Simulation summary

AgAuSn (F-43m) was studied in HSE, where its C$_{44}$ equals 10.63 GPa, its ν (Hill average) equals 0.452, its longitudinal wave speed c$_L$ in a polycrystal equals 2.911 km/s, its transverse wave speed c$_T$ in a polycrystalline solid equals 0.865 km/s and its Debye characteristic temperature from elastic data equals 104.0 K.
Within PET-MAD-S 1.6 (machine-learned potential), trigonal Sn$_3$Ge$_8$Si (P3m1) is found to have a C$_{44}$ of 26.97 GPa, a ν (Hill average) of 0.259, a H$_V$ (empirical estimate) of 4.832 GPa, a longitudinal wave speed c$_L$ in a polycrystal of 4.358 km/s, a transverse wave speed c$_T$ in a polycrystalline solid of 2.484 km/s and a Debye characteristic temperature from elastic data of 278.3 K.
Within HSE, cubic Zn$_2$AgCu (Fm-3m) is found to have a C$_{44}$ of 65.51 GPa and a ν (Hill average) of 0.369.
YSi2NbO8 (I-4m2) was studied in PET-OMat-S (machine-learned potential), where its C$_{44}$ equals 85.36 GPa, its ν (Hill average) equals 0.302, its longitudinal wave speed c$_L$ in a polycrystal equals 8.341 km/s, its transverse wave speed c$_T$ in a polycrystalline solid equals 4.439 km/s and its Debye characteristic temperature from elastic data equals 656.1 K.
Within MACE-MPA-0 (machine-learned potential), tetragonal CuRuBa$_2$N (P4/mmm) is found to have a C$_{44}$ of 7.32 GPa, a ν (Hill average) of 0.321, a longitudinal wave speed c$_L$ in a polycrystal of 3.216 km/s, a transverse wave speed c$_T$ in a polycrystalline solid of 1.653 km/s and a Debye characteristic temperature from elastic data of 185.3 K.
AgAlTe2 (P42/m) was studied in MACE-MPA-0 (machine-learned potential), where its C$_{44}$ equals 1.98 GPa and its ν (Hill average) equals 0.296.
Within HSE, cubic AgAuCaLa (F-43m) is found to have a C$_{44}$ of 23.01 GPa, a ν (Hill average) of 0.320, a longitudinal wave speed c$_L$ in a polycrystal of 3.273 km/s, a transverse wave speed c$_T$ in a polycrystalline solid of 1.685 km/s and a Debye characteristic temperature from elastic data of 189.1 K.
Within GGA-PBEsol, rhombohedral Cu$_8$SF$_6$ (R-3) is found to have a C$_{44}$ of 8.86 GPa, a ν (Hill average) of 0.459, a longitudinal wave speed c$_L$ in a polycrystal of 3.530 km/s, a transverse wave speed c$_T$ in a polycrystalline solid of 0.969 km/s and a Debye characteristic temperature from elastic data of 144.1 K.